Computed values

MgCuF4 (space group P21/c); PBE0; net spin moment: 0.17 μB per atom
L12 TiCo3 (space group Pm-3m), -0.75% biaxial strain in the (001) plane; r²SCAN (remark: doubtful); net spin moment: 0.69 μB per atom
MnNbVO6 (space group P1); HSE; net spin moment: 0.56 μB per atom
CoMoF6 (space group R-3); r²SCAN (remark: not the ground state); net spin moment: 0.62 μB per atom
MnRh2Al3 (space group P4/mmm); PBEsol+SOC; net spin moment: 0.37 μB per atom
Ag2RuBr6 (space group Fm-3m), on the lattice of K2RuBr6; LAK; net spin moment: 0.22 μB per atom
Fr2MoCuI6 (space group Fm-3m), at 1.5 GPa; PBEsol+SOC (remark: not the ground state); net spin moment: 0.30 μB per atom
MnRh (space group Pm-3m); HSE; net spin moment: 2.51 μB per atom
Co2NiMgN (space group P4/mmm); LDA; net spin moment: 0.26 μB per atom
TcNiPdSe6 (space group P312); MGGAC (remark: doubtful: a missing or small moment may come from starting with too little spin, or none); net spin moment: 0.00 μB per atom
Co2CuAl (space group Fmmm); r²SCAN; net spin moment: 0.72 μB per atom
Fe3PdB2 (space group Fmm2); GGA-PBEsol; net spin moment: 1.04 μB per atom